Calculated properties

| crystal | symmetry | case | method | result |
|---|---|---|---|---|
| Sr3FeN3 | No. 63 | at 600 K | r2SCAN | frequency below which heat is carried in 100 nm grains (50%) 59 cm-1; frequency below which heat is carried in 100 nm grains (90%) 162 cm-1 |
| ordered Hg0.5Cd0.5S | No. 33 | n-type conduction | HSE06+SOC | Seebeck coefficient at 600 K (doping 1e+18 per cm³) -322 μV/K; Seebeck coefficient at 600 K (doping 1e+19 per cm³) -145 μV/K; Seebeck coefficient at 600 K (doping 1e+20 per cm³) -46 μV/K |